crystal  space group  theory  remark  result
MgAuCuGa  F-43m  hybrid DFT (HSE06)  -  computed bandgap energy 0.00 eV
CaFe2S4  I4/m  LDA+U  -  largest on-site spin moment 3.770 Bohr magnetons
TaNbIn  I4mm  DFT (r2SCAN)  -  volume 19.2 Å³/atom
K2TeBr6 (potassium hexabromotellurate)  I4/m  DFT (PBEsol)  without LO-TO splitting  highest-frequency Γ mode without LO–TO splitting 195 cm⁻¹